Simulation summary

Task: estimate the HSE result for BaBiN3 (Pm-3m, no. 221).
Answer: E_f 1.2 eV per atom

Q: What does HSE give for CaPbP2 (I-42d, no. 122)?
A: The mass per unit volume is 4.328 g/cm3, the nearest-neighbor distance averaged over all atoms is 2.655 Å, the lattice parameter a is 6.739 Å, the lattice constant c is 10.45 Å and the average distance between Ca and its 4 nearest neighbours is 2.859 Å.

Q: What does MS-PBEl give for TiNbMoRu4Ag (P4/mmm, no. 123) (1 + 1 superlattice)?
A: The DOS near EF (about ±0.4 eV) is 0.502 states/eV per atom.

Q: What does PET-OMAD-S (machine-learned potential) give for La2Rh2B2CN (P4mm) (1 + 1 superlattice)?
A: The mean atomic volume is 14 Å³ per atom.

Task: estimate the r²SCAN result for PdAuSn8 (P2/c, no. 13) (2 + 2 superlattice).
Answer: mass per unit volume 8.377 g/cm3, nearest-neighbor distance averaged over all atoms 2.828 Å, lattice parameter a 6.700 Å, b-axis length 13.02 Å, lattice constant c 6.517 Å and angle between the a and c axes of the conventional cell 119.1 degrees

Q: What does GGA-PBEsol give for RbCsKCu3P2 (R-3m) (2 + 2 superlattice) (remark: doubtful)?
A: The average high-frequency dielectric constant is 7.299 and the static refractive index n(0) averaged over directions is 2.702.

Q: What does SevenNet-0 (machine-learned potential) give for Eu2Li2Te2HF (P-4m2) (1 + 1 superlattice)?
A: The E_f is -1.7 eV per atom.

Task: estimate the r²SCAN result for TaNbN2 (Pbcm) (2 + 2 superlattice).
Answer: E_f -1.3 eV per atom

Task: estimate the GGA-PBEsol result for Hf2GaB (R3m, no. 160).
Answer: DOS near EF (about ±0.4 eV) 0.780 states/eV per atom

Q: What does PET-MAD-S 1.6 (machine-learned potential) give for Pd6SnPb (Fm-3m, no. 225) (1 + 1 superlattice)?
A: The shear modulus (VRH average) is 49.40 GPa, the isotropic Young's modulus in the Voigt–Reuss–Hill (VRH) scheme is 131.7 GPa, the VRH Poisson's ratio is 0.333, the isotropic aggregate VP is 4.037 km/s, the S-wave velocity of the polycrystalline material is 2.020 km/s and the ΘD (elastic) is 264.8 K.

Task: estimate the r²SCAN result for RbZnAs (P63/mmc, no. 194).
Answer: bulk modulus K 36 GPa

Task: estimate the PBEsol+DMFT result for PtMn2Ni2 (P4/m) (1 + 1 superlattice).
Answer: largest lasting magnetic moment of any d shell in the paramagnetic regime 3.700 μB and max. d-shell μ_inst 3.833 μB

Q: What does r²SCAN give for Y2AuZn (Pmma, no. 51)?
A: The calculated E_gap is 0.0 eV.

Task: estimate the HISS result for a nanosheet of VSe2H.
Answer: IP 6.5 eV

Q: What does CAM-B3LYP give for CdZn5Se3S3 (R3, no. 146) (1 + 1 superlattice) (remark: doubtful: differences from other cells or methods may come from unequal k-meshes, smearings or other settings)?
A: The calculated E_gap is 5.0 eV.

Q: What does r²SCAN give for LiMgYAg (Pmm2) (2 + 2 superlattice)?
A: The mean atomic volume is 22 Å³ per atom.

Q: What does PET-OMat-S (machine-learned potential) give for Sc6AsPS4 (Pmmn) (2 + 2 superlattice)?
A: The bulk modulus K is 94 GPa.

Task: estimate the r²SCAN result for PdNiGe (P4/nmm, no. 129).
Answer: E_f -0.5 eV per atom

Q: What does PET-OMat-S (machine-learned potential) give for Ir3Si2 (P-3m1, no. 164)?
A: The E_f is -0.6 eV per atom.

Task: estimate the HSE result for MgCdTeSe (P4/mmm, no. 123) (1 + 1 superlattice).
Answer: DOS near EF (about ±0.4 eV) 0.090 states/eV per atom

Q: What does GGA-PBEsol give for SrCaIr2O6 (Amm2) (1 + 1 superlattice)?
A: The DOS near EF (about ±0.4 eV) is 0.485 states/eV per atom.

Q: What does TPSS give for Zr2WGe2 (P4/mbm, no. 127)?
A: The DOS near EF (about ±0.4 eV) is 0.355 states/eV per atom.

Task: estimate the LDA result for Sr2Ca2NiCo3 (Pmm2, no. 25) (1 + 1 superlattice).
Answer: magnetic moment 0.3 Bohr magnetons per atom

Task: estimate the GGA-PBEsol result for BaAuGa (Pnma).
Answer: E_f -0.6 eV per atom